DFT results

Q: What does DD-r2SCAN give for the Nb_Zr-Cl_O complex in m-zirconium oxide (charge-state-specific ground-state geometry) (remark: the supercell may bias an open shell's anisotropy; not checked against measurements)?
A: The slope of the formation energy with tensile biaxial strain in the (001) plane (charge 0) is -234 meV/% and the slope of the formation energy with tensile strain under uniaxial stress along [100] (charge 0) is -4 meV/%.

Task: estimate the HSE06 hybrid DFT result for the W_Hf-Si_Hf complex in monoclinic hafnium dioxide in P21/c (charge-state-specific ground-state geometry) (remark: the supercell may bias an open shell's anisotropy; not checked against measurements).
Answer: slope of the formation energy with tensile biaxial strain in the (001) plane (charge +1, Fermi level at the valence band top) 166 meV/% and slope of the formation energy with tensile strain under uniaxial stress along [100] (charge +1, Fermi level at the valence band top) 25 meV/%